When LaIrCu [P-6m2] is calculated with BLYP, the E_form is -0.63 eV per atom. When Ti3Te2 [I4/mmm] is calculated with rev-vdW-DF2, the calculated VBM–CBM gap is 0.00 eV.